Computed values

At the DFT (PBE) level, Co_Si (site 4 of 6) in monoclinic SiGe (Cm) (doped with 16.7% cobalt) shows a lattice constant a of 16.82 Å, a lattice constant b of 3.983 Å, a lattice constant c of 7.905 Å, a mean distance from the doped site to its 4 nearest neighbours of 2.271 Å and a change in volume per atom of -2.788 %.
At the PBE+D3(BJ) level, monoclinic W2Mo2SSe7 (Cm) shows a lattice constant a of 26.02 Å, a lattice constant b of 3.261 Å and a lattice constant c of 5.647 Å.
At the DFT (PBE) level, tetragonal GaBi (P4/nmm) shows a lattice constant a of 4.657 Å, a lattice constant c of 5.084 Å, a density of 8.393 g/cm³, a mean distance to the nearest neighbour of 2.984 Å and a shortest distance between two atoms of 2.984 Å.
At the DFT (PBE) level, Ti substituting for Sc (site 2 of 2) in Sc3InN4 (I4/mmm) (1 in 12) shows a lattice constant a of 4.547 Å, a lattice constant c of 9.125 Å, a mean distance from the doped site to its 6 nearest neighbours of 2.172 Å and a change in volume per atom of -1.189 %.
According to r2SCAN meta-GGA, Al_Cd in rhombohedral ZnCdGeSiO6 (R3) (1 of 4 replaced) has a lattice constant a of 4.946 Å, a lattice constant c of 14.28 Å, a mean distance from the doped site to its 6 nearest neighbours of 2.051 Å and a change in volume per atom of -1.304 %.
At the PBE+D3(BJ) level, P_O (site 2 of 4) in trigonal RhPtO4 (P3m1) (1 of 16 replaced) shows a lattice constant a of 3.127 Å, a lattice constant c of 8.598 Å, a mean distance from the doped site to its 3 nearest neighbours of 2.268 Å and a change in volume per atom of 2.017 %.
At the DFT (PBEsol) level, Si substituting for B in AlBP2 (R3m) (1 in 7) shows a lattice constant a of 3.537 Å, a lattice constant c of 18.02 Å, a mean distance from the doped site to its 4 nearest neighbours of 2.311 Å and a change in volume per atom of 2.520 %.
According to DFT (PBEsol), monoclinic GeSiO4 (P21) has a lattice constant a of 4.991 Å, a lattice constant b of 5.029 Å and a lattice constant c of 7.028 Å.
According to r²SCAN+D3(BJ), tetragonal CuI (P4/nmm) has a lattice constant a of 4.055 Å, a lattice constant c of 6.327 Å, a density of 6.080 g/cm³, a mean distance to the nearest neighbour of 2.640 Å and a mean spacing of the layers of 6.327 Å. As measured, CuI (F-43m) has a density of 5.63 g/cm³ (298 K).
According to DFT (PBEsol), In_Al in B1 AlN (1 of 27 replaced) has a lattice constant a of 4.074 Å, a mean distance from the doped site to its 6 nearest neighbours of 2.150 Å and a change in volume per atom of 2.186 %.
According to DFT (PBE), Nb substituting for Zr in AuBe5-type ZrNi5 (F-43m) (1 in 4) has a lattice constant a of 6.676 Å, a mean distance from the doped site to its 16 nearest neighbours of 2.763 Å and a change in volume per atom of -1.247 %.
At the DFT (PBEsol) level, hexagonal NbMoB4 (P6/mmm) shows a lattice constant a of 3.075 Å, a lattice constant c of 6.476 Å, a density of 7.268 g/cm³, a mean distance to the nearest neighbour of 1.984 Å and a shortest distance between two atoms of 1.775 Å.
According to DFT (PBEsol), hexagonal TaNbVN3 (P-6) has a lattice constant a of 5.083 Å, a lattice constant c of 2.810 Å, a density of 9.688 g/cm³, a mean distance to the nearest neighbour of 2.042 Å and a mean distance from N to its 5 nearest neighbours of 2.082 Å.
According to DFT (PBEsol), Zn16Ga2Se3S6Te9 (Cm) (far pair) has a lattice constant a of 15.08 Å, a lattice constant b of 12.42 Å, a lattice constant c of 9.740 Å and a shortest distance between the two Ga atoms of 5.286 Å.
According to DFT (PBEsol), tetragonal perovskite NaTaO3 has a lattice constant a of 5.490 Å, a lattice constant c of 3.960 Å, a density of 7.009 g/cm³, a mean distance to the nearest neighbour of 2.087 Å and a mean distance from Ta to its 6 nearest neighbours of 1.981 Å. In the lab, it shows a = 5.508, c = 3.882 Å (tetragonal perovskite, powder, sol-gel, 50 nm crystallites, X-ray diffraction). In the lab, NaTaO3 (Pnma) shows a density of 7.127 g/cm³ (single crystal).
At the r2SCAN meta-GGA level, orthorhombic Ga2AlN3 (Immm) shows a lattice constant a of 2.945 Å, a lattice constant b of 4.164 Å and a lattice constant c of 8.841 Å.
According to DFT (PBEsol), Bi_Te in rhombohedral Ge4TeSe3 (R3m) (1 of 4 replaced) has a lattice constant a of 7.936 Å, a lattice constant c of 10.21 Å, a mean distance from the doped site to its 6 nearest neighbours of 2.868 Å and a change in volume per atom of 0.036 %.
According to r2SCAN meta-GGA, cubic BiCl3 (Pm-3m) has a lattice constant a of 5.394 Å, a density of 3.337 g/cm³, a mean distance to the nearest neighbour of 2.697 Å and a mean distance from Cl to its 2 nearest neighbours of 2.697 Å. Measurements on BiCl3 (phase not stated) find a density of 4.76 g/cm³.
According to DFT (PBEsol), Sn_In (site 3 of 4) in trigonal In2AlP2Sb (P3m1) (1 of 12 replaced) has a lattice constant a of 4.229 Å, a lattice constant c of 20.69 Å, a mean distance from the doped site to its 4 nearest neighbours of 2.603 Å and a change in volume per atom of 0.717 %.
According to r²SCAN+rVV10, Ag_Mn in monoclinic MnBr2 (C2/m) (1 of 12 replaced) has a lattice constant a of 6.606 Å, a lattice constant b of 3.853 Å, a lattice constant c of 6.574 Å, a mean distance from the doped site to its 6 nearest neighbours of 2.800 Å and a change in volume per atom of -0.406 %.
At the DFT (PBE) level, monoclinic HfTiO4 (Pc) shows a lattice constant a of 4.983 Å, a lattice constant b of 4.995 Å, a lattice constant c of 5.383 Å, a density of 7.245 g/cm³, a mean distance to the nearest neighbour of 1.923 Å and a β of the conventional cell of 96.56 °. Experimentally, HfTiO4 (Pbcn) has a density of 7.21 g/cm³.
At the r2SCAN meta-GGA level, Bi_Se (site 5 of 5) in trigonal Hg3Zn3Se5Te (P3m1) (doped with 6.67% bismuth) shows a lattice constant a of 4.196 Å, a lattice constant c of 21.35 Å, a mean distance from the doped site to its 4 nearest neighbours of 2.837 Å and a change in volume per atom of 0.457 %.
According to DFT (PBEsol), Cu_Sn in rhombohedral Sn2STe (R-3m) (1 of 14 replaced) has a lattice constant a of 4.233 Å, a lattice constant c of 20.48 Å, a mean distance from the doped site to its 6 nearest neighbours of 2.736 Å and a change in volume per atom of -1.843 %.
According to DFT (PBEsol), cubic ZnTe has a lattice constant a of 6.068 Å, a density of 5.736 g/cm³, a mean distance to the nearest neighbour of 2.628 Å and a mean distance from Te to its 4 nearest neighbours of 2.628 Å. In experiments on ZnTe (F-43m), a = 6.102 Å (zincblende) and the density is 5.641 g/cm³ (sphalerite type, 298 K, X-ray diffraction).
According to DFT (PBE), Zn substituting for Ge in SnGe (Fmmm) (under +3% of biaxial strain in the (001) plane, 4.17% Zn) has a lattice constant a of 5.647 Å, a lattice constant b of 6.284 Å, a lattice constant c of 11.12 Å, a mean distance from the doped site to its 5 nearest neighbours of 2.865 Å and a change in volume per atom of 0.087 %.
At the r2SCAN meta-GGA level, Zr2CS MAX phase (P63/mmc) shows a lattice constant a of 3.428 Å and a lattice constant c of 12.19 Å. In the lab, it shows a = 3.4, c = 12.13 Å (MAX phase).
At the DFT (PBEsol) level, a 2D form of HfSTe shows a lattice constant a of 3.732 Å and a height between the outermost atoms of 3.200 Å.
According to r2SCAN meta-GGA, Se substituting for S in TaSnS2 (P63/mmc) (1 in 16) has a lattice constant a of 3.335 Å, a lattice constant c of 17.63 Å, a mean distance from the doped site to its 3 nearest neighbours of 2.579 Å and a change in volume per atom of 0.769 %.
At the PBE+D3(BJ) level, monoclinic SbVSe4 (P2/m) shows a lattice constant a of 5.607 Å, a lattice constant b of 3.596 Å, a lattice constant c of 6.698 Å, a density of 6.012 g/cm³, a β of the conventional cell of 92.37 ° and a mean spacing of the layers of 5.603 Å.
According to DFT (PBEsol), cubic BaTiO3 (Pm-3m) has a lattice constant a of 3.984 Å, a density of 6.122 g/cm³, a mean distance to the nearest neighbour of 2.157 Å and a mean distance from Ba to its 12 nearest neighbours of 2.817 Å. Measurements on it find a = 3.98 Å (E2_1 (perovskite type)) and a density of 6.02 g/cm³ (cubic).
At the DFT (PBEsol) level, orthorhombic WGeSi (Cmmm) shows a lattice constant a of 4.610 Å, a lattice constant b of 8.006 Å, a lattice constant c of 4.608 Å, a density of 11.11 g/cm³, a mean distance to the nearest neighbour of 2.631 Å and a shortest distance between two atoms of 2.589 Å.
At the DFT-LDA level, N substituting for O (next to 2 Ta) in TaNbO5 (Pmn21) (10% N) shows a lattice constant a of 3.816 Å, a lattice constant b of 3.880 Å, a lattice constant c of 12.94 Å, a mean distance from the doped site to its 2 nearest neighbours of 1.965 Å and a change in volume per atom of 0.739 %.